CaAu10In (space group #47) / r²SCAN / electrons per atom (filled shells, Au 5d): 9.8 / band centre from the Fermi level (filled shells, Au 5d): -4.52 eV / electrons per atom (filled shells, In 5s): 1.7 / band centre from the Fermi level (filled shells, In 5s): -4.56 eV / electrons per atom (filled shells, In 5p): 1.8 / band centre from the Fermi level (filled shells, In 5p): -3.67 eV
C15H14F3N3O3 (space group #2) / r²SCAN+rVV10 / electrons per atom (filled shells, N 2p): 3.5 / band centre from the valence band top (filled shells, N 2p): -4.63 eV / electrons per atom (filled shells, F 2p): 5.2 / band centre from the valence band top (filled shells, F 2p): -6.45 eV